cubic In2PdNa in Fm-3m, No. 225 by r2SCAN → compression modulus 65 GPa
tetragonal In4SrBa3O10 in P42/mmc, No. 131 by r2SCAN → compression modulus 108 GPa
tetragonal Ta2TiLu2Si4 in P41212, No. 92 by r2SCAN → compression modulus 152 GPa
rhombohedral Zr4AlS8 in R-3m, No. 166 by r2SCAN → compression modulus 53 GPa
hexagonal Hf7N7Te3 in P-6m2, No. 187 by PBEsol → compression modulus 156 GPa
monoclinic Au3Cu6Si in C2/m, No. 12 by r2SCAN → compression modulus 159 GPa
Li2CaS2 in P-3m1 by r2SCAN+rVV10 → compression modulus 52 GPa
hexagonal Pd9Hf3K2As3P4 in P-6, No. 174 by r2SCAN+rVV10 → compression modulus 125 GPa
cubic CoTe3 in Im-3, No. 204 by r2SCAN+rVV10 → compression modulus 59 GPa
monoclinic Ti4Ga2NaKO12 in C2/c, No. 15 by r2SCAN+rVV10 → compression modulus 87 GPa
Ni8SnP24 in Pm-3 by r2SCAN → compression modulus 125 GPa
cubic PbPtTh in F-43m, No. 216 by r2SCAN+rVV10 → compression modulus 114 GPa
GdHO in F-43m by r2SCAN → compression modulus 128 GPa
orthorhombic TaHfLaBaO4N2 in Cmc21, No. 36 by r2SCAN+rVV10 → compression modulus 143 GPa
RuIr2 in P63/mmc by r2SCAN → compression modulus 366 GPa
triclinic Cs2Ni5Co2O14As2 in P-1, No. 2 by r2SCAN+U+rVV10 → compression modulus 79 GPa